Calculated properties

Formula & Space group & Method & Result \\
\hline
WVTi$_{3}$ & P-1, no. 2 & r2SCAN & g(E$_{F}$) 1.00 per eV per atom \\
Li$_{2}$Rb$_{2}$GeS$_{4}$ & C2/c, no. 15 & r2SCAN+rVV10 & formation energy from the elements -1.27 eV/atom \\
Mn$_{2}$ZrBC & Cmcm, no. 63 & r2SCAN & magnetic moment per atom 0.00 μB per atom \\
Os$_{2}$FrO$_{6}$ & Fd-3m, no. 227 & r2SCAN & average partial charge on francium by Bader partitioning 0.94 e; average partial charge on osmium by Bader partitioning 2.51 e; average partial charge on oxygen by Bader partitioning -0.99 e \\
Pb2GeCl6 & P21/c & r2SCAN+rVV10 & E above hull 44 meV/atom; crystal binding energy relative to isolated atoms 3.27 eV/atom; crystal density 4.97 g/cc; DFT+SOC formation energy -1.181 eV/atom \\
NaAgPb2Br6 & R3 & r2SCAN+rVV10 & formation energy from the elements -1.04 eV/atom \\
ZnIr & C2/m, no. 12 & r2SCAN & Fermi-level DOS including spin-orbit effects 0.29 per eV per atom; spin-orbit-corrected cohesive energy E$_{coh}$ 4.16 eV/atom \\
CuAgF$_{3}$ & C2/c, no. 15 & r2SCAN & E above hull 0.0 meV/atom; crystal binding energy relative to isolated atoms 3.46 eV/atom; crystal density 6.08 g/cc \\
fresnoite-type TiBa$_{2}$Ge$_{2}$O$_{8}$ & P4bm, no. 100 & r2SCAN & bulk modulus K 78 GPa \\
Mn9Te8 & P1 & r2SCAN+rVV10 & NN Mn–Te separation 2.68 Å \\
LaBa$_{3}$O$_{4}$ & I4/mmm, no. 139 & r2SCAN & formation energy from the elements -2.82 eV/atom \\
GaPd$_{2}$Ba$_{2}$ & R-3m, no. 166 & r2SCAN+rVV10 & g(E$_{F}$) 0.57 per eV per atom \\
Ta$_{2}$CaF$_{11}$ & Ibam, no. 72 & r2SCAN & formation energy from the elements -3.58 eV/atom \\
Pt$_{2}$Mg$_{4}$CaSr & Amm2, no. 38 & r2SCAN & NN Mg–Pt separation 2.72 Å; NN Sr–Pt separation 3.11 Å; NN Ca–Pt separation 3.13 Å \\
Sc6C3Se2 & C2/m & r2SCAN & bulk modulus K 102 GPa \\
La3Cr2AmV2O12 & P2 & r2SCAN+U & principal EFG component V$_{zz}$ at the Cr site 0.80 ×10²¹ V/m²; electric field gradient asymmetry η at the chromium nucleus 0.88; magnitude of C$_{Q}$(Cr) 2.89 MHz; highest zero-field quadrupole resonance frequency of the Cr nuclei 1.62 MHz; principal EFG component V$_{zz}$ at the V site 6.83 ×10²¹ V/m²; electric field gradient asymmetry η at the vanadium nucleus 0.77 \\